Simulation summary

Calculations on Cu3Se4Ti (P-43m) with r2SCAN yield an E_form of -0.64 eV atom⁻¹.
With r2SCAN, we obtain for InIrMg2 (P6_3/mmc) an E_form of -0.38 eV atom⁻¹.